DFT results

compound	symmetry	case	theory	remark	result
α-quartz silicon(IV) oxide	P3<sub>2</sub>21	Sc on the Si site (ScSi), charge state -1	DFT-r2SCAN	-	mean Bader charge on 4 O atoms at 1.9 Å from the defect centre -1.50 e; mean Bader charge on 4 Si atoms at 3.2 Å from the defect centre 3.21 e; mean Bader charge on 3 O atoms at 3.5 Å from the defect centre -1.62 e; mean Bader charge on 3 O atoms at 3.6 Å from the defect centre -1.62 e; Bader charge of one O atom 4.0 Å from the defect center -1.61 e
hydroxylated α-Al2O3(0001), with 15.3 bridging OH per nm²	-	O atom (in CH3O3S, which has no bond to the surface; bonded to S; accepting an H bond from O; one of 2 alike) of reacted MeSO3H (split into CH3O3S (with no bond to the surface) and H (on O)), coverage 0.73 per nm²	r²SCAN on r²SCAN+rVV10 geometries	other products may be lower	ground-state Bader charge of O -1.36 e; Bader charge of O with the core hole (hole charge included) -0.75 e; core-hole-induced increase in the adsorbate's Bader electron count (overestimates CT) 0.08
hydroxylated monoclinic HfO2(-111), with 2.3 terminal OH and 2.3 bridging OH per nm²	-	surface O atom (bonded to H and Hf, and to Si of the adsorbate; 0.2 Å above the adsorbate-free surface's top heavy atom) beside intact adsorbed Si(nPr)Cl3, coverage 0.76 per nm²	r²SCAN on r²SCAN+rVV10 geometries	at best metastable, as a reacted form is lower	ground-state Bader charge of O -1.45 e; Bader charge of O with the core hole (hole charge included) -0.92 e
H–Si(100)(2×1) with one Si–H bond per dimer atom	-	O atom (bonded to 2 Si of the surface) of reacted N2O (split into N2 (with no bond to the surface) and O (on Si)), surface coverage 0.85 nm⁻²	r²SCAN on r²SCAN+rVV10 geometries	other products may be lower	ground-state Bader charge of O -1.63 e; Bader charge of O with the core hole (hole charge included) -0.95 e; core-hole-induced increase in the adsorbate's Bader electron count (overestimates CT) 0.31